[ωB97M-V without VV10//ωB97X-D3(BJ)] gaseous ZnCl2(thf), name: dichloro(tetrahydrofuran)zinc: electric dipole moment = 6.13 D
[transition-state theory on optB88-vdW//r²SCAN+rVV10] clean (111) surface of copper, reaction SiH2I2 → SiH2I* + I* at a full inhibitor layer of butanethiol (bound by BuSH → C4H9S* + ½ H2; 6.1 per nm²), less one molecule per cell,, 1.48 nm² supercell, gas pressure 10 Pa (remark: not checked against measurements; with estimated vibrations): log₁₀ of the forward reaction rate per surface site (s⁻¹) at 400 °C, back reaction ignored = 2.6
[HSE06 (partly with r²SCAN force constants) + T-matrix and Boltzmann transport] gallium monoarsenide, La replacing Ga, neutral charge state, relaxed off-site La, defect density 1e20 cm^-3 (remark: the same calculation in r2SCAN missed its lab check; from a small supercell, whose images affect the defect strongly; rough, as an atom is too loosely held to be harmonic): relative lowering of the 300 K lattice thermal conductivity = 63 %, increase in thermal resistivity at 300 K = 37 m K/kW
[DFT-r2SCAN] amorphous indium gallium zinc oxide with an atomic ratio of In:Ga:Zn = 10:1:1, O atom (bonded to 4 In; 2.63 Å from the defect) at an O vacancy (charge +2; the missing O was bonded to 4 In; nearest metals In at 2.3 Å, In at 2.4 Å, In at 2.4 Å, In at 2.8 Å and In at 3.4 Å) (remark: such values missed their lab check; a learned potential made the glass): ¹⁷O quadrupole coupling constant (C_Q) = 3.71 MHz, asymmetry parameter of the nuclear quadrupole interaction = 0.85
[ωB97X-D3(BJ)] gaseous SiH2(iPr)⁺, singlet, cation of: dihydrido(isopropyl)silicon: center–ligand internuclear distance R(Si–H) = 1.470 Å, center–ligand internuclear distance R(Si–C) = 1.802 Å, C-Si-H bond angle (min.) = 120 degrees, maximum C-Si-H angle = 121 degrees, H-Si-H bond angle = 119 degrees
[r²SCAN ΔSCF on r²SCAN+rVV10 geometries] bare (100)-oriented silicon surface with asymmetric dimers in a primitive (2×2) pattern, C atom (bonded to 3 H and N; one of 6 alike) of intact adsorbed SiH(NMe2)3, adsorption density 0.85 nm⁻² (remark: its lab check passed, but had no case like this; at best metastable, as a reacted form is lower): C 1s core-electron binding energy (CEBE) from the adsorbate-free substrate's vacuum level on a scale anchored to one measured line = 292.66 eV
[ωB97M-V//ωB97X-D3(BJ)] gas-phase dissociative electron attachment e⁻ + MeNO2 → NO2 + CH3⁻, parent molecule: nitromethane (remark: not checked against measurements): thermochemical onset at 0 K = 2.53 eV
[DFT-HSE06] low quartz (silicon(IV) oxide), Sn replacing Si next to a missing O atom, charge +1, spin 1/2, about C1 symmetry, nucleus: Si with 4 O at 1.60 to 1.62 Å, 3.31 Å from the atom with the most spin (remark: this charge is never the stable one; the isotropic part lacks core polarization): weakest principal silicon-29 hyperfine coupling = -20.8 MHz, ²⁹Si A-tensor principal component of second-largest magnitude = -20.9 MHz, ²⁹Si A-tensor eigenvalue of greatest magnitude = -27.1 MHz